[PBEsol] HfNbTi2O8 (P422, no. 89), -2.4% (100) biaxial strain: maximum spin magnetic moment on a single atom = 0.528 Bohr magnetons
[PBE+D3(BJ)] PbAl2SiO6 (P-3m1, no. 164): density = 5.570 g/cc, average nearest-neighbor distance = 1.867 Å, a = 3.000 Å, lattice constant c = 14.73 Å, mean Si-site bond distance (CN = 6) = 1.919 Å